Simulation summary

We ran DD-RSH-CAM on interstitial S in I-Cu2WS4 (space group I-42m) and found that its (+/0) defect level above the top of the valence band is 0.51 eV, its (+/0) defect level below the bottom of the conduction band is 2.29 eV, its (0/−) defect level above the top of the valence band is 2.61 eV and its (0/−) defect level below the bottom of the conduction band is 0.19 eV.